{"formula": "Pd4CuIn5", "sg": "P3m1", "case": "+1% biaxial strain in the (0001) plane", "xc": "PET-MAD-S 1.6 (machine-learned potential)", "volume per atom [Å3/atom]": 18.7}
{"formula": "C4H10F4SnS2", "sg": "P21/c", "xc": "r2SCAN+D3(BJ)", "volume per atom [Å3/atom]": 10.4}
{"formula": "CsK2AsO4", "sg": "I-42m", "case": "+0.5% uniaxial strain along [110]", "xc": "DFT-PBEsol", "volume per atom [Å3/atom]": 20.0}
{"formula": "Ti4Mo3", "sg": "Cm", "case": "-2% biaxial strain in the (010) plane", "xc": "PET-MAD-S 1.6 (machine-learned potential)", "volume per atom [Å3/atom]": 16.1}